Computed values

α-cristobalite SiO2(101) with 4.9 single silanols per nm², band of the Si-O stretch of OH bonded to Si (mixed with the bend of OH bonded to Si; motion of the slab's own bonds; 7 modes per cell) at the reacting site after the step O-MoOCl3* + NH3 → O-MoOCl2(NH2)* + HCl (earlier: MoOCl4 binds at O-H and loses Cl as HCl), 1.6 nm² cell by rev-vdW-DF2 (remark: not checked against measurements; the product may have lower forms) => infrared intensity (per cell, field normal to the surface) 250 km/mol
Si(001)-(2×1):H surface, band of the rock of SiH2 bonded to two Si (one mode per cell) at the reacting site before the step H* + H* → H2(g) (with both atoms from the first of two neighbouring top atoms that aren't dimerised (SiH-H and SiH-H); each site atom also has an outer H), 2.4 nm² cell by r2SCAN+rVV10 (remark: not checked against measurements; less sure, as it couples to atoms that were held) => infrared intensity (per cell, field normal to the surface) 0.0 km/mol
pristine Ir(111), band of the symmetric Ir-C stretch of CH bonded to two C and Ir (one mode per cell) at the reacting site before the step C5H5* + H* → CpH (earlier: CpH dissociates at a bond to H), 1.0 nm² cell by DFT-PBEsol (remark: not checked against measurements) => infrared intensity (per cell, field normal to the surface) 2.2 km/mol
bare Rh(111), band of the umbrella of CH3 bonded to Al and Rh (one mode per cell) at the reacting site after the step AlMe3 → AlMe2* + Me*, 1.0 nm² cell by rev-vdW-DF2 (remark: not checked against measurements; the product may have lower forms) => infrared intensity (per cell, field normal to the surface) 0.6 km/mol
pristine Mo(110), band of the up-and-down vibration of H bonded to three Mo (mixed with the in-plane vibration of H bonded to three Mo; one mode per cell) at the reacting site before the step Cl* + H* → HCl (earlier: HCl dissociates at a bond to H), 1.1 nm² cell by r2SCAN+rVV10 (remark: not checked against measurements) => infrared intensity (per cell, field normal to the surface) 0.4 km/mol
InGaZnO4 (amorphous, surface OH: 6.9 nm⁻²), band of the O-H stretch of weakly hydrogen-bonded OH bonded to Ga and In (one mode per cell) at the reacting site after the step O-H* + O-Si(SiCl3)Cl2* → (O)2Si(SiCl3)Cl* + HCl (earlier: Si2Cl6 binds at O-H and loses Cl as HCl; SiCl3 = trichlorosilyl), 1.2 nm² cell by rev-vdW-DF2 (remark: not checked against measurements; one small patch, and a learned potential made the glass; the product may have lower forms) => infrared intensity (per cell, field normal to the surface) 19 km/mol
β-phase Si3N4 (0001) surface with areal densities of 6.0 NH2/nm² and 6.0 NH/nm², band of the antisymmetric Si-N stretch of NH bonded to two Si (one mode per cell) at the reacting site before the step Ru(chd)(CO)3 → Ru(chd)(CO)2* + CO (chd = 1,3-cyclohexadiene), 1.5 nm² cell by rev-vdW-DF2 (remark: not checked against measurements; less sure, as it couples to atoms that were held) => infrared intensity (per cell, field normal to the surface) 3.2 km/mol
hydroxylated monoclinic HfO2(-111) slab carrying 2.3 bridging and 2.3 terminal OH groups per square nanometer, band of the symmetric C-H stretch of CH3 bonded to C (mixed with the symmetric C-H stretch of CH2 bonded to two C; one mode per cell) at the reacting site after the step O-H* + Si(nPr)Cl3 → O-Si(nPr)Cl2* + HCl, 1.3 nm² cell by DFT-PBEsol (remark: not checked against measurements; the product may have lower forms; rough, from few k-points) => infrared intensity (per cell, summed over both in-plane directions) 7.9 km/mol
clean 2×1-reconstructed Si0.5Ge0.5(001) surface, band of the wag of SiH2 bonded to two Si (mixed with the twist of SiH2 bonded to two Si; rock of SiH3 bonded to Si; one mode per cell) at the reacting site after the step Si2H6(g) → Si2H5* + H* (at the two atoms of one dimer (bare Si and bare Si)), 2.5 nm² cell by r2SCAN+rVV10 (remark: not checked against measurements; the product may have lower forms) => infrared intensity (per cell, field normal to the surface) 12 km/mol
pristine Ru(0001), band of the rock of CH3 bonded to C (mixed with the wag of CH2 bonded to C and Zn; the 2nd highest in wavenumber of 4 such; one mode per cell) at the reacting site after the step ZnEt2 → ZnEt* + Et*, 1.0 nm² cell by rev-vdW-DF2 (remark: not checked against measurements; the product may have lower forms) => infrared intensity (per cell, field normal to the surface) 44 km/mol
pristine Co(0001), band of the bend of CH bonded to two C (the 3rd highest in wavenumber of 3 such; one mode per cell) at the reacting site after the step aniline → NHPh* + H* (aniline dissociates at a bond to H), 0.8 nm² cell by r2SCAN+rVV10 (remark: not checked against measurements; the product may have lower forms) => infrared intensity (per cell, field normal to the surface) 3.0 km/mol
hydroxyl-terminated α-Al2O3(0001) (15.3 μ-OH/nm²), band of the bend of OH bonded to two Al (the lower in wavenumber of 2 such; 2 modes per cell) at the reacting site before the step O-H* + Ru(EtCp)2 → O-Ru(EtCp)* + EtCpH, 1.4 nm² cell by DFT-PBEsol (remark: not checked against measurements; less sure, as it couples to atoms that were held) => infrared intensity (per cell, field normal to the surface) 4.8 km/mol